Simulation summary

Q: What does PBEsol give for AgAu2TeSe3I (Cm) (+3% axial strain in the [001] direction)?
A: The average volume per atom is 27.1 Å^3/atom.